First-principles data

formula, space group, system, method, remark, surface energy [J/m²]
TlI3, Pnma, "(001) surface, film thickness 19.1 Å", optPBE-vdW, doubtful: it includes the strain energy of another functional's geometry, 0.2